Compound & System & Method & Isotropic hyperfine parameter a for ¹¹B [MHz] & A_dip(¹¹B) (A∥ = A_iso + 2A_dip) [MHz] & Nuclear quadrupole coupling constant of ¹¹B [MHz] & N↑ − N↓ in the atom's Voronoi cell [electrons] \\
\hline
c-BN & C–S complex (C_B–S_N), charge +1, spin 1/2, about C3v symmetry, nucleus: B with 3 N at 1.53 to 1.54 Å and 1 S at 1.77 Å, 3.08 Å from the atom with the most spin, mean of 3 alike & PBEsol on HSE06 geometries & -3.81 & -0.56 & 0.64 & 0.010 \\